DFT results

[r2SCAN] cubic ZrNbMnFe in F4̄3m, no. 216: elastic constant C44 = 61.60 GPa, Poisson's ratio (Hill average) = 0.307, longitudinal speed of sound in a polycrystal = 6.162 km/s, transverse speed of sound in a polycrystal = 3.250 km/s, elastic Debye temperature = 439.6 K
[rev-vdW-DF2] hexagonal TiMoS₂Te₂ in P6̄m2, no. 187: elastic constant C44 = 12.46 GPa, Poisson's ratio (Hill average) = 0.286
[WC] cubic Cs₃SF in Pm3̄m, no. 221: elastic constant C44 = 6.03 GPa, Poisson's ratio (Hill average) = 0.295, longitudinal speed of sound in a polycrystal = 2.788 km/s, transverse speed of sound in a polycrystal = 1.502 km/s, elastic Debye temperature = 153.1 K
[PBEsol] Li3Ge in Fm-3m: elastic constant C44 = 46.48 GPa, Poisson's ratio (Hill average) = 0.205